DFT results

Compound & Symmetry & Functional & Magnetic moment per atom [Bohr magnetons per atom] \\
\hline
In2GeBi2 & C2/m & r²SCAN+rVV10 & 0.00 \\
YRh3 & P6_3/mmc & DFT-r2SCAN & 0.00 \\
PdCrTiO6 & P42nm & r²SCAN+U & 0.22 \\
2H-gallium(III) arsenide & - & DFT-r2SCAN & 0.00 \\